Simulation summary

Task: estimate the r2SCAN+rVV10 result for ZnEt2 adsorbed on fluorinated bixbyite Y2O3(111), with 9.3 F per nm² (coverage 0.52 per nm², intact) (remark: one of several forms of this termination).
Answer: shortest bond from adsorbate C to surface Y 2.99 Å, shortest bond from adsorbate H to surface Y 2.46 Å, shortest bond from adsorbate Zn to surface O 2.06 Å and largest change in Zn-C bond length on adsorption 0.066 Å